DFT results

Crystal	Case	Method	Unit-cell parameter a [Å]	Unit-cell parameter c [Å]	Density ρ [g/cm3]	Mean nearest-neighbour (NN) spacing [Å]	Shortest H–X distance (X in the first shell) [Å]	Longest H bond length in the first coordination shell [Å]	expt.
tetragonal TiH2	at 9 GPa	DFT (PBEsol)	3.138	4.015	4.191	1.863	1.863	2.219	TiH2 (face-centred tetragonal, I4/mmm) at ambient pressure: density = 3.91 g/cm³; TiH2 (ε, face-centred tetragonal, I4/mmm) at ambient pressure: a = 4.44 Å (face-centred tetragonal cell, cathodically formed hydride layer)